We ran r²SCAN on a Ga atom (bonded to 4 O at 1.79 to 1.90 Å) in non-crystalline In–Ga–Zn oxide with [In]:[Ga]:[Zn] = 3:2:1 (quenched, defect-free, sample ID 4) (remark: such values missed their lab check; a learned potential made the glass) and found that its ⁷¹Ga quadrupole coupling constant (C_Q) is 22.5 MHz and its η_Q is 0.83.